DFT results

Compound & Space group & Functional & Result \\
\hline
bismuth gallium oxide (Bi25GaO39) & P1, No. 1 & r2SCAN meta-GGA & EFG Vzz (Ga) -1.93 ×10²¹ V/m²; Ga-site field-gradient asymmetry parameter 0.34; absolute value of eQV_zz/h at the gallium nucleus 7.96 MHz; maximum gallium nuclear quadrupole resonance (NQR) frequency 4.06 MHz \\
Ag-Au-Zn-Ga compound AgAu3ZnGa & P2_1/m, No. 11 & r2SCAN meta-GGA & EFG Vzz (Ag) 2.11 ×10²¹ V/m²; Ag-site field-gradient asymmetry parameter 0.78; EFG Vzz (Zn) 2.81 ×10²¹ V/m²; Zn-site field-gradient asymmetry parameter 0.32; absolute value of eQV_zz/h at the zinc nucleus 8.28 MHz; maximum zinc nuclear quadrupole resonance (NQR) frequency 2.44 MHz \\
Li3SrMnN3 & R-3 & r2SCAN meta-GGA & EFG Vzz (Li) 0.11 ×10²¹ V/m²; Li-site field-gradient asymmetry parameter 0.81; absolute value of eQV_zz/h at the lithium nucleus 0.106 MHz; maximum lithium nuclear quadrupole resonance (NQR) frequency 0.059 MHz; EFG Vzz (Sr) -5.04 ×10²¹ V/m²; Sr-site field-gradient asymmetry parameter 0.00 \\
strontium zinc ruthenium oxide (Sr2ZnRuO6) & P2_1/c, No. 14 & r2SCAN meta-GGA & EFG Vzz (Sr) -3.02 ×10²¹ V/m²; Sr-site field-gradient asymmetry parameter 0.66; absolute value of eQV_zz/h at the strontium nucleus 22.3 MHz; maximum strontium nuclear quadrupole resonance (NQR) frequency 3.58 MHz; EFG Vzz (Zn) 0.32 ×10²¹ V/m²; Zn-site field-gradient asymmetry parameter 0.24 \\
yttrium zirconium silicide (Y4ZrSi3) & P-31m, No. 162 & r2SCAN meta-GGA & EFG Vzz (Zr) 2.36 ×10²¹ V/m²; Zr-site field-gradient asymmetry parameter 0.00; absolute value of eQV_zz/h at the zirconium nucleus 10.1 MHz; maximum zirconium nuclear quadrupole resonance (NQR) frequency 3.02 MHz; EFG Vzz (Si) 3.18 ×10²¹ V/m²; Si-site field-gradient asymmetry parameter 0.06 \\
Nb-Zn-Sn compound Nb12Zn3Sn & Pmmm, No. 47 & r2SCAN meta-GGA & EFG Vzz (Sn) 1.51 ×10²¹ V/m²; Sn-site field-gradient asymmetry parameter 0.74 \\
In6SnBi & P4/mmm & r2SCAN meta-GGA & EFG Vzz (Sn) 4.15 ×10²¹ V/m²; Sn-site field-gradient asymmetry parameter 0.00; EFG Vzz (Bi) 10.8 ×10²¹ V/m²; Bi-site field-gradient asymmetry parameter 0.00; absolute value of eQV_zz/h at the bismuth nucleus 110 MHz; maximum bismuth nuclear quadrupole resonance (NQR) frequency 18.3 MHz \\
C6H12FeN8O8 & P-1 & r2SCAN+rVV10 & EFG Vzz (Fe) 4.96 ×10²¹ V/m²; Fe-site field-gradient asymmetry parameter 0.29 \\
Hf-Ti-Zn compound HfTiZn4 & F-43m, No. 216 & r2SCAN meta-GGA & EFG Vzz (Hf) 0.00 ×10²¹ V/m²; EFG Vzz (Ti) 0.00 ×10²¹ V/m²; EFG Vzz (Zn) 2.63 ×10²¹ V/m²; Zn-site field-gradient asymmetry parameter 0.00; absolute value of eQV_zz/h at the zinc nucleus 7.75 MHz; maximum zinc nuclear quadrupole resonance (NQR) frequency 2.33 MHz \\
Rb3Ag2PuCl9 & C2/m & r2SCAN+U & EFG Vzz (Ag) 1.00 ×10²¹ V/m²; Ag-site field-gradient asymmetry parameter 0.32 \\
Mg-Cu-Al compound MgCuAl3 & P2_1/m, No. 11 & r2SCAN meta-GGA & EFG Vzz (Mg) 0.38 ×10²¹ V/m²; Mg-site field-gradient asymmetry parameter 0.97; absolute value of eQV_zz/h at the magnesium nucleus 1.81 MHz; maximum magnesium nuclear quadrupole resonance (NQR) frequency 0.480 MHz; EFG Vzz (Cu) 1.67 ×10²¹ V/m²; Cu-site field-gradient asymmetry parameter 0.98 \\
tantalum palladium telluride (TaPdTe5) & Cmcm, No. 63 & r2SCAN+rVV10 & EFG Vzz (Pd) -2.00 ×10²¹ V/m²; Pd-site field-gradient asymmetry parameter 0.39; absolute value of eQV_zz/h at the palladium nucleus 31.9 MHz; maximum palladium nuclear quadrupole resonance (NQR) frequency 9.30 MHz; EFG Vzz (Ta) -7.86 ×10²¹ V/m²; Ta-site field-gradient asymmetry parameter 0.48 \\
magnesium manganese oxide (Mg3Mn2O8) & Cmce, No. 64 & r2SCAN+U & EFG Vzz (Mn) -0.55 ×10²¹ V/m²; Mn-site field-gradient asymmetry parameter 0.62; absolute value of eQV_zz/h at the manganese nucleus 4.40 MHz; maximum manganese nuclear quadrupole resonance (NQR) frequency 1.24 MHz \\
Sc2Ti4Zn3N3 & C2/c & r2SCAN meta-GGA & EFG Vzz (Sc) 2.64 ×10²¹ V/m²; Sc-site field-gradient asymmetry parameter 0.13; absolute value of eQV_zz/h at the scandium nucleus 14.1 MHz; maximum scandium nuclear quadrupole resonance (NQR) frequency 3.01 MHz \\
rubidium radium tantalum oxide (Rb2RaTa2O7) & I4/mmm, No. 139 & r2SCAN meta-GGA & EFG Vzz (Rb) 1.49 ×10²¹ V/m²; Rb-site field-gradient asymmetry parameter 0.00; absolute value of eQV_zz/h at the rubidium nucleus 4.80 MHz; maximum rubidium nuclear quadrupole resonance (NQR) frequency 2.40 MHz; EFG Vzz (Ra) 5.93 ×10²¹ V/m²; Ra-site field-gradient asymmetry parameter 0.00 \\
V-Cr-Al compound V2Cr2Al & R-3m, No. 166 & r2SCAN meta-GGA & EFG Vzz (V) 0.71 ×10²¹ V/m²; V-site field-gradient asymmetry parameter 0.00; absolute value of eQV_zz/h at the vanadium nucleus 0.893 MHz; maximum vanadium nuclear quadrupole resonance (NQR) frequency 0.191 MHz; EFG Vzz (Cr) 0.59 ×10²¹ V/m²; Cr-site field-gradient asymmetry parameter 0.00 \\
SrAgIn & Pnma & r2SCAN meta-GGA & EFG Vzz (In) -7.68 ×10²¹ V/m²; In-site field-gradient asymmetry parameter 0.69; absolute value of eQV_zz/h at the indium nucleus 143 MHz; maximum indium nuclear quadrupole resonance (NQR) frequency 22.9 MHz \\
La3CSe2 & Fddd & r2SCAN+rVV10 & EFG Vzz (C) 0.25 ×10²¹ V/m²; C-site field-gradient asymmetry parameter 0.07 \\
MgAg5 & P-62m & r2SCAN meta-GGA & EFG Vzz (Mg) -0.03 ×10²¹ V/m² \\
Pd8AsS2 & C2/m, No. 12 & r2SCAN meta-GGA & EFG Vzz (As) 5.05 ×10²¹ V/m²; As-site field-gradient asymmetry parameter 0.12; absolute value of eQV_zz/h at the arsenic nucleus 38.0 MHz; maximum arsenic nuclear quadrupole resonance (NQR) frequency 19.0 MHz; EFG Vzz (S) -1.84 ×10²¹ V/m²; S-site field-gradient asymmetry parameter 0.93 \\
barium europium bismuth oxide (Ba2EuBiO6) & P-1, No. 2 & r2SCAN meta-GGA & EFG Vzz (Ba) 4.77 ×10²¹ V/m²; Ba-site field-gradient asymmetry parameter 0.17; absolute value of eQV_zz/h at the barium nucleus 27.2 MHz; maximum barium nuclear quadrupole resonance (NQR) frequency 13.7 MHz; EFG Vzz (Bi) 0.71 ×10²¹ V/m²; Bi-site field-gradient asymmetry parameter 0.41 \\
strontium nickel platinum oxide (Sr2NiPtO6) & P2_1/c, No. 14 & r2SCAN+U & EFG Vzz (Sr) -3.70 ×10²¹ V/m²; Sr-site field-gradient asymmetry parameter 0.99; absolute value of eQV_zz/h at the strontium nucleus 27.3 MHz; maximum strontium nuclear quadrupole resonance (NQR) frequency 4.17 MHz; EFG Vzz (Ni) 0.10 ×10²¹ V/m²; Ni-site field-gradient asymmetry parameter 0.78 \\
RbPbNpO6 & Imma & r2SCAN meta-GGA & EFG Vzz (Rb) -1.47 ×10²¹ V/m²; Rb-site field-gradient asymmetry parameter 0.11; absolute value of eQV_zz/h at the rubidium nucleus 4.74 MHz; maximum rubidium nuclear quadrupole resonance (NQR) frequency 2.38 MHz; EFG Vzz (Pb) -44.7 ×10²¹ V/m²; Pb-site field-gradient asymmetry parameter 0.06 \\
bismuth rhodium oxide (BiRhO3) & R3c, No. 161 & r2SCAN meta-GGA & EFG Vzz (O) 7.80 ×10²¹ V/m²; O-site field-gradient asymmetry parameter 0.16; absolute value of eQV_zz/h at the oxygen nucleus 4.83 MHz; maximum oxygen nuclear quadrupole resonance (NQR) frequency 1.44 MHz \\